Simulation summary

rhombohedral Pd₄Mg₃ (R3̄) / DFT-r2SCAN / Vzz(Mg) -0.26 ×10²¹ V/m² / Mg-site field-gradient asymmetry parameter 0.13 / Mg quadrupolar coupling magnitude 1.27 MHz / highest zero-field quadrupole resonance frequency of the Mg nuclei 0.380 MHz